First-principles data

P-doped amorphous SiO2 (PSG) with eight Si atoms for every P atom (simulation cell Si32P4O74), one CO2 molecule, at one cell's lowest site, centred 2.98 Å from the nearest atom of the undisturbed glass, closest contact C to O 2.97 Å
functional: PBE0-D3(BJ) on r2SCAN+rVV10 geometries
remark: not checked against measurements; the glass is a bond-switching model
solution energy (from the free gas, negative if bound): -0.46 eV

NiSi (space group Pnma), In on Ni's site
functional: PBEsol on r2SCAN geometries
remark: not checked against measurements
solution energy (against bulk In and bulk Ni): 3.98 eV